Simulation summary

| compound | symmetry | case | functional | remark | result |
|---|---|---|---|---|---|
| trigonal Ta2V2CN3 | P3m1 | - | PBEsol | - | formation energy per atom -1.0 eV atom⁻¹ |
| rhombohedral In3Ga2Al2Sb7 | R3m | - | PBEsol | - | calculated electronic band gap 0.0 eV |
| monoclinic ScS2 | C2/m | lattice fixed to that of LuS2 | HSE06 | - | calculated electronic band gap 2.5 eV |
| tetragonal SrClI | P4/nmm | lattice fixed to that of SrBrI | HSE06 | - | calculated E_g^dir 4.757 eV |
| wurtzite-derived BeSiN2 | - | -1.6% (001) biaxial strain | G0W0+BSE | doubtful: the result may have an error that comes from the set-up or the analysis | real part of the complex refractive index at 589 nm with excitonic effects 2.126 |
| trigonal Ca2MgS3 | P-3m1 | - | WC | - | reciprocal of the direction-averaged inverse hole effective mass 0.508 m_e |
| orthorhombic SiO2 | C222_1 | - | r²SCAN | - | lowest q = 0 optical phonon frequency ν_opt (minus sign if imaginary) 51.93 cm-1 |
| Al3As2Sb | Pmn21 | - | r²SCAN | - | calculated E_g^dir 1.008 eV |
| cubic MnGa4 | Im-3m | external pressure of 4 GPa | r²SCAN | - | average volume per atom 17 Å³ per atom |
| monoclinic HfVSe4 | P2/m | - | vdW-DF2 | - | DOS within ~0.2 eV of E_F 0.528 states/eV per atom; spin polarization near the Fermi level 74.77 %; VRH shear modulus G 15.77 GPa; E_Hill 40.16 GPa; highest spin magnetic moment among all atomic sites 1.326 μB; ν (Hill average) 0.273 |
| cubic WC | Fm-3m | - | PBEsol | - | DOS within ~0.2 eV of E_F 0.518 states/eV per atom |
| orthorhombic Zr3Pt3GeSi2 | Imm2 | - | GLLB-SC | - | calculated electronic band gap 1.7 eV |
| rhombohedral NaAlSbH | R3m | - | PBEsol | - | C11 69.28 GPa; C12 21.92 GPa; C13 10.94 GPa; C33 45.17 GPa; C44 -3.60 GPa |
| rhombohedral Ge9C | R3m | uniaxially strained by -1.6% along [0001] | r²SCAN | - | lattice parameter along the a axis 3.894 Å; unit-cell parameter c 46.80 Å; calculated density 5.396 g cm⁻³; mean nearest-neighbour (NN) spacing 2.308 Å; shortest Ge–neighbor distance in the first coordination shell 1.976 Å; longest Ge–neighbour distance in the first coordination sphere 2.427 Å |
| K2Cd2OSe2 | C2/m | - | r²SCAN | - | calculated electronic band gap 1.8 eV |
| monoclinic ordered MgZr0.5Ti0.5N2 | P2/m | - | PBEsol | doubtful | average electron effective mass 0.39 m_e |
| CdHg2ZnS4 | Amm2 | - | r²SCAN | - | reciprocal of the direction-averaged inverse hole effective mass 0.230 m_e; ω_max(Γ) of the simulation cell 306.6 cm-1 |
| monoclinic Tl2PbI2Cl2 | Cm | - | PBEsol | - | calculated density 5.856 g cm⁻³; mean nearest-neighbour (NN) spacing 3.032 Å; lattice parameter along the a axis 15.61 Å; lattice parameter b 4.450 Å; unit-cell parameter c 8.664 Å; lattice parameter β (conventional cell) 117.6 degrees |
| cubic Rb2LiScF6 | Fm-3m | lattice fixed to that of Rb2LiGaF6 | PBEsol | without LO-TO splitting | highest optical phonon frequency at Γ 511 cm-1 |
| monoclinic NiPtAg2O4 | P2/m | uniaxially strained by -3% along [010] | HSE06 | - | calculated E_g^dir 2.183 eV; E(ε) − E(0) 9.256 meV/atom; axial stress under uniaxial loading (tensile positive) -7.744 GPa |
| triclinic AlIn3N2PAs | P1 | uniaxial ε_[001] = -3%, ε_⊥ = 0 | PET-MAD-S 1.6 (machine-learned potential) | - | lowest q = 0 optical phonon frequency ν_opt (minus sign if imaginary) 82.66 cm-1 |
| Nb2Pd | Fmmm | -0.5% biaxial strain in the (100) plane | rev-vdW-DF2 | - | calculated electronic band gap 0.0 eV |
| hcp Au | - | uniaxially strained by +0.5% along [11-20] | HSE06 | doubtful: the k-mesh, or the interpolation on it, may be too coarse | E(ε) − E(0) -0.584 meV/atom; axial stress under uniaxial loading (tensile positive) -0.561 GPa |
| rhombohedral CaAl2SnO6 | R3 | - | PBEsol | without LO-TO splitting | highest optical phonon frequency at Γ 720 cm-1 |